Calculated properties

r2SCAN predicts that Ga₂Ir₂Ba (I4/mmm, tetragonal) (no spin) has a ρ of 10.68 g/cm^3, a cohesive energy Ec of 4.97 eV per atom and a density of states at the Fermi energy of 0.22 per eV per atom.